Computed values

orthorhombic Mg₂HgS₃ in Fdd2 by r2SCAN => calculated smallest valence-to-conduction band separation at the same k-point 2.20 eV
orthorhombic Gd₂WO₆ in P2₁2₁2₁ by r2SCAN (remark: the magnetic order is undecided) => magnetization M 0.0 μ_B/atom
monoclinic BiSbTe₃ in P2/m by strained cells' levels (r2SCAN, without spin-orbit coupling) => deformation potential Ξ of the conduction band 4.1 eV
tetragonal Cu₂BeSiTe₄(211) surface in I-42m by r2SCAN+rVV10 => specific surface energy 0.6 J m-2
cassiterite (SnO₂) by r2SCANh => E_f -1.9 eV atom⁻¹ [expt.: formation enthalpy = -580.7 kJ/mol (tetragonal, 298 K)]
tetragonal Mg₂HgZnSe₄ in I-42m by r2SCAN+rVV10 => B0 55 GPa
La6MoO12 in R-3 by DD-r2SCANH with spin-orbit coupling => calculated bandgap 4.3 eV
orthorhombic Sr₂Mn₂O₅ in Pbam by r2SCAN+U => shear modulus μ 81 GPa, elastic modulus (E) 199 GPa
trigonal NiTiTeO₆ in P-31c by Meep, on r2SCAN+U with the gap of HSE06 => extinction ratio of the wire grid at 248 nm 16.2 dB, wire-grid polarizer transmittance at 248 nm 58 %
cubic V₆RhCu(111) surface in Pm-3 by r2SCAN => work function 4.0 eV
CaTa2O6 in Pnma, (010) surface by r2SCAN => specific surface energy 1.1 J m-2
orthorhombic BiMg₂GaN₄(110) surface in Pmn2₁ by r2SCAN => specific surface energy 1.4 J m-2
monoclinic Cr₂O(PO₄) in C2/c by Boltzmann equation in r2SCAN+U => off-diagonal share of the phonon thermal conductivity at 300 K in an r2SCAN+U BTE calculation 6.87 %, average phonon linewidth-to-frequency ratio at 300 K from the Boltzmann transport equation with r2SCAN+U 1.80 %
triclinic Ga₂Si₄O₁₁ in P-1 by DD-RSH-CAM with spin-orbit coupling => calculated bandgap 8.5 eV
tetragonal GeVO₄ in I4₁md by r2SCAN+U => ρ_calc 5.43 g cm⁻³, ΔE vs. competing phases -1 meV/atom
rhombohedral Sc₃MgNi₄(01-18) surface in R-3m, spin-paired calculation by r2SCAN => work function 3.7 eV